Computed values

r2SCAN+rVV10 run on β-Si3N4(0001) surface with 6.0 NH2 groups and 6.0 NH groups per nm², etch step (*N)2(*NH)Ge(NH2) + HCl(g) → (*N)2(*NH)GeCl + NH3(g) (HCl replacing NH2; Ge in place of the reacting Si atom), 1.50 nm² slab model (remark: a proton is already shared or passed in the adsorbed state; the saddle covers only a later part of the step) finished: change in zero-point energy from the adsorbed reactant to the transition state = -0.01 eV
r2SCAN+rVV10 run on otherwise clean GaAs(001)-β2(2×4) surface, reaction PH2* + H* → PH* + H2(g) (elimination from an adsorbed fragment; the group's H leaves with the other site's H) at a threefold atom at the trench's edge and the dimer atom that it bears (Ga-PH2 and As-H), lateral cell area of 2.55 nm² finished: ΔE_ZPE of activation = -0.09 eV
r2SCAN+rVV10 run on otherwise H-covered diamond(110), reaction H(g) + NH2* → NH* + H2(g) (abstraction by a radical) at a surface C atom, a neighbouring C bears H, 1.07 nm² cell finished: difference in zero-point energy between the transition state and the adsorbed state = -0.08 eV, zero-point correction to ETS, with the separated reactants as the zero of energy = -0.04 eV, ΔZPE_ads before reaction = 0.04 eV, zero-point vibrational contribution to the energy of reaction, from isolated reactants to isolated products = -0.09 eV
r2SCAN+rVV10 run on hydroxylated (0001) surface of α-quartz SiO2 with 9.7 geminal Si-OH groups per nm², etch step (*O)SiF3 + H(g) → *O• + SiHF3(g) (H• breaking the last Si-O back bond, from the Si side; once the site has reacted with 1 HF), 1.44 nm² slab model finished: change in zero-point energy from the adsorbed reactant to the transition state = 0.13 eV, ZPE correction to ETS (referenced to the separated reactants) = 0.16 eV, ZPE correction to E_ads (before reaction) = 0.03 eV, vibrational zero-point energy of the separated products relative to that of the separated reactants = 0.14 eV